Computed values

| Formula | Symmetry | Theory | Result |
|---|---|---|---|
| tetragonal Ti4CoHg3 | P4/mmm | r2SCAN | density 10.18 g/cm³; mean distance to the nearest neighbour 2.809 Å; mean distance from the Hg site to its 14 nearest neighbours 3.098 Å |
| tetragonal LaRuGe | P4/nmm | r2SCAN | computed band gap 0.00 eV |